{"formula": "Sc8Sn3GeN2", "sg": "No. 38", "xc": "r²SCAN", "near-Fermi-level density of states (DOS, window half-width ≈ 0.4 eV) [states/eV per atom]": 0.648, "alloy formation enthalpy from the I4/mmm parent compounds Sc4Sn2N and Sc4Ge2N [meV/atom]": 11.56}
{"formula": "La2InGa4Al3", "sg": "No. 115", "case": "Zn atom occupying a Ga lattice site (site 1 of 3), 1 in 12", "xc": "GGA-PBEsol", "remark": "doubtful: it relaxed to a cell whose proportions differ from the given one's by over 8%", "near-Fermi-level density of states (DOS, window half-width ≈ 0.4 eV) [states/eV per atom]": 0.452}
{"formula": "Lu3Pd4", "sg": "No. 148", "xc": "BEEF-vdW", "near-Fermi-level density of states (DOS, window half-width ≈ 0.4 eV) [states/eV per atom]": 0.487}
{"formula": "In3AsSb2", "sg": "P1", "case": "Ge substituting for In (next to 3 As, 2 In and 1 Sb), 1 in 18", "xc": "r²SCAN", "near-Fermi-level density of states (DOS, window half-width ≈ 0.4 eV) [states/eV per atom]": 0.335}
{"formula": "PtNi2CuAl4", "sg": "No. 99", "case": "Zn atom occupying an Al lattice site (next to 6 Al and 8 Ni), 1 in 16", "xc": "optB86b-vdW", "near-Fermi-level density of states (DOS, window half-width ≈ 0.4 eV) [states/eV per atom]": 0.359}
{"formula": "Ca2Y4AlGaO2", "sg": "No. 139", "xc": "GGA-PBEsol", "near-Fermi-level density of states (DOS, window half-width ≈ 0.4 eV) [states/eV per atom]": 0.413, "GH [GPa]": 58.01, "E_Hill [GPa]": 140.3, "max. Γ phonon freq. (computed cell) [cm^-1]": 422.0, "alloy formation enthalpy from the P4/mmm parent compounds CaY2AlO and CaY2GaO [meV/atom]": 0.298, "Poisson's ratio from the Hill-averaged bulk and shear moduli": 0.209}
{"formula": "ScMnFe2C", "sg": "No. 123", "case": "neutral interstitial H atom, 40-atom cell", "xc": "GGA-PBEsol", "near-Fermi-level density of states (DOS, window half-width ≈ 0.4 eV) [states/eV per atom]": 0.923, "total spin moment ms of the cell [Bohr magnetons]": 0.000, "maximum local spin moment [Bohr magnetons]": 1.433}
{"formula": "La2Y3ScTe6", "sg": "P-1", "case": "neutral Sc-on-Y antisite (site 1 of 2), 36-atom cell", "xc": "LDA", "near-Fermi-level density of states (DOS, window half-width ≈ 0.4 eV) [states/eV per atom]": 0.709}